DFT results

Within r2SCAN, orthorhombic Au₆Pd₆Y (Immm, no. 71) is found to have an interband part of Im ε(ω) at a photon energy of 0.5 eV of 103, an interband part of Im ε(ω) at a photon energy of 0.75 eV of 53, an interband part of Im ε(ω) at a photon energy of 1 eV of 28, an interband part of Im ε(ω) at a photon energy of 1.25 eV of 22, an interband part of Im ε(ω) at a photon energy of 1.5 eV of 18 and an interband part of Im ε(ω) at a photon energy of 2 eV of 17.
Within r2SCAN, orthorhombic Ca₂H₄Pt (Pmmn, no. 59) is found to have an average electron effective mass of 0.66 m0.
triclinic O₁₄P₄Rh₂Sr (P-1, no. 2) was studied in r2SCAN, where its Rh 4d orbital occupancy per atom equals 7.2, its barycentre of the filled part of the Rh 4d band referenced to the valence band edge Ev equals -2.20 eV, its P 3p orbital occupancy per atom equals 1.1, its barycentre of the filled part of the P 3p band referenced to the valence band edge Ev equals -6.94 eV, its O 2p orbital occupancy per atom equals 5.0 and its barycentre of the filled part of the O 2p band referenced to the valence band edge Ev equals -4.62 eV.
Within r2SCAN+rVV10, orthorhombic OPb (Cmcm, no. 63) is found to have a Pb 6s orbital occupancy per atom of 1.7, a barycentre of the filled part of the Pb 6s band referenced to the valence band edge Ev of -6.25 eV, a Pb 6p orbital occupancy per atom of 1.2, a barycentre of the filled part of the Pb 6p band referenced to the valence band edge Ev of -2.93 eV, an O 2p orbital occupancy per atom of 4.9 and a barycentre of the filled part of the O 2p band referenced to the valence band edge Ev of -2.50 eV.